Compound  Space group  Theory  Result
tetragonal Sr4As2N  I4/mmm  r2SCAN+rVV10  reflectivity for light of wavelength 450 nm 25 %; reflectivity for light of wavelength 550 nm 19 %; reflectivity for light of wavelength 633 nm 15 %; reflectivity for light of wavelength 650 nm 14 %
triclinic Mn3Al2Si3  P-1  DFT-HSE06  theoretical energy band gap 0.00 eV
cubic TlCeF6  Fm-3m  DFT-r2SCAN  V/N 22.9 Å^3/atom
trigonal GaSiPS  P3m1  r2SCAN+rVV10 shifted to the HSE06 gap  index of refraction at 589 nm for light polarized perpendicular to the c-axis 3.00; real part of the refractive index for E ∥ c at 589 nm 2.81